Q: What does r2SCAN with spin–orbit coupling + Boltzmann transport with a constant mean free path give for NbTe4 (P4/mcc) (r2SCAN structure) (remark: the same calculation in r2SCAN missed its lab check; without dispersion, so weakly bound layers or chains may lie too far apart; so anisotropic that a polycrystal's value can lie far from the mean)?
A: The apparent carrier density from the size of the mean Hall coefficient at 295 K is 0.360 ×10²² cm⁻³ and the Hall mobility at 295 K per nm of mean free path is 3.97 cm²/(V s).